Computed values

When the reaction CH3C(C)CH* → CH3CC* + CH* on Ru(10-11) is calculated with rev-vdW-DF2 (remark: this method missed its lab check), the activation barrier from the adsorbed reactant is 0.59 eV.